Computed values

With r²SCAN+rVV10, we obtain for the reaction O-H* + Ru(cymene)(chd) → O-Ru(chd)(cymene·H)* (Ru(cymene)(chd) = (1,3-cyclohexadiene)(p-cymene)ruthenium) on model SiOCH: methylated a-SiO2, 2.8 Si-CH3 nm⁻², 1.4 OH nm⁻² (surface cell area 1.45 nm²) (remark: this method missed its lab check on barriers; a lower path may exist; one patch of a glass that a learned potential made; the slab may have a lower form) an activation barrier (from the adsorbed state) of 1.65 eV and a transition-state energy (relative to the separated reactants) of 0.72 eV.
Calculations on the reaction BH3(g) → BH2* + H* (dissociative adsorption) at the two atoms of one dimer (bare Si and bare Si) on clean Si(001)-2×1 with a single Ge atom at the nearest non-bonded equivalent surface site (2.36 nm² supercell) with r²SCAN+rVV10 (remark: this method missed its lab check on barriers) yield an activation barrier (from the adsorbed state) of 0.08 eV, a transition-state energy (relative to the separated reactants) of -2.10 eV and a reverse barrier of 0.03 eV.
With rev-vdW-DF2//r²SCAN+rVV10, we obtain for the reaction Si-H* + SiCl4 → Si-SiCl3* + HCl on silicon (100) surface, 2×1 dimer reconstruction, with one hydrogen atom on each dimer atom (surface cell area 1.18 nm²) (remark: r2SCAN+rVV10 missed its lab check on barriers; other bonds change too) an activation barrier (from the adsorbed state) of 1.84 eV, a transition-state energy (relative to the separated reactants) of 1.54 eV and a largest barrier from a minimum on the path itself of 1.94 eV.
Calculations on the reaction N-H* + SiMe3(NEt2) → N-SiMe3* + HNEt2 (first ligand exchange) on β-Si3N4(0001), surface coverage 6.0 NH2 nm⁻² and 6.0 NH nm⁻² (1.50 nm² supercell) with RPBE//r²SCAN+rVV10 (remark: r2SCAN+rVV10 missed its lab check on barriers; a higher saddle may lie on the way) yield an activation barrier (from the adsorbed state) of 2.42 eV and a transition-state energy (relative to the separated reactants) of 2.79 eV.
Calculations on the reaction O-H* + MoO2Cl2 → O-MoO2Cl* + HCl (first ligand exchange) on hydroxylated anatase TiO2(001), with 4.7 terminal OH per nm² (1.28 nm² cell) with r²SCAN+rVV10 (remark: this method missed its lab check on barriers; a more strongly bound state lies off this path) yield an activation barrier (from the adsorbed state) of 0.53 eV and an overall barrier (largest rise from any state to a later one, desorption included) of 0.82 eV.
Calculations on the reaction C3H7Cl2Si* + H* → C3H8 + Cl2Si* at a full inhibitor layer of trichloro(propyl)silane (bound by Si(nPr)Cl3 + H* → SiC3H7Cl2* + HCl; 2.7 per nm²) on a-Al2O3 with an OH site density of 7.2 sites/nm² (surface cell area 1.11 nm²) with r²SCAN+rVV10 (remark: this method missed its lab check on layers' densities and losses; a lower path may exist; one patch of a glass that a learned potential made; the saddle may be that of another motion; the slab has a lower form) yield an activation barrier of 2.33 eV.
Calculations on the reaction ZrCl4 → ZrCl3* + Cl* on a-HfO2 with an OH site density of 6.7 sites/nm² (surface cell area 1.19 nm²) with rev-vdW-DF2//r²SCAN+rVV10 (remark: r2SCAN+rVV10 missed its lab check on barriers; includes a surface proton's move; one patch of a glass that a learned potential made) yield an activation barrier (from the adsorbed state) of 0.90 eV.
With rev-vdW-DF2//r²SCAN+rVV10, we obtain for the reaction OH* + BuSH → SBu* + H2O (BuSH = butanethiol) on TiN(111) ending in a complete oxygen layer at the would-be nitrogen sites, with every third O atom bonded to H (surface cell area 0.93 nm²) (remark: r2SCAN+rVV10 missed its lab check on barriers) an activation barrier (from the adsorbed state) of 2.89 eV and a transition-state energy (relative to the separated reactants) of 2.10 eV.